According to the Wannier-Mott model (on r2SCAN's masses and permittivity), Ga2AlP3 (I-4m2) (remark: by the Wannier-Mott model) has a calculated binding energy of the exciton that the optical gap counts of 0.03 eV.